| Formula | Theory | Remark | hop frequency per pathway on the terrace at 25 °C [s⁻¹] | hop frequency per pathway on the terrace at 100 °C [s⁻¹] | hop frequency per pathway on the terrace at 250 °C [s⁻¹] | hop frequency per pathway on the terrace at 400 °C [s⁻¹] |
|---|---|---|---|---|---|---|
| isolated Ru adatom at the A-type step (square microfacet) of Ru(0001), with every third edge site occupied by Bi | transition-state theory on PBEsol | the same calculation in r2SCAN+rVV10 missed its lab check on barriers; the adatom is metastable, as it's lower once it enters or rearranges the surface; functionals disagree on its spin; the added element's arrangement is assumed | 0.78 | 260 | 200000 | 8.1e+06 |
| single Cu adatom at a B-type step on Cu(111) with In in every other edge site | transition-state theory on RPBE with r²SCAN+rVV10's prefactor | the same calculation in r2SCAN+rVV10 missed its lab check on barriers; the adatom is metastable, as it's lower once it enters or rearranges the surface; the added element's arrangement is assumed; only a scale, as the barrier is under 3 kT | 2.5e+11 | 3.7e+11 | 6.1e+11 | 7.9e+11 |